DFT results

With r2SCAN, we obtain for TmCuW2O8 in P2/c an average Bader volume of Tm of 12.2 Å³, an average Bader volume of Cu of 10.9 Å³, an average Bader volume of W of 9.1 Å³ and an average Bader volume of O of 12.7 Å³.
With r2SCAN, we obtain for La3Mg2Au3Al in Amm2 an average Bader volume of La of 23.8 Å³, an average Bader volume of Mg of 9.2 Å³, an average Bader volume of Au of 38.0 Å³ and an average Bader volume of Al of 18.7 Å³.